Calculations on matlockite-type BaFI in P4/nmm with LDA yield a calculated minimum direct band gap of 3.648 eV.
With HSE03, we obtain for ZnPtSc in Cmcm a calculated energy gap of 0.00 eV.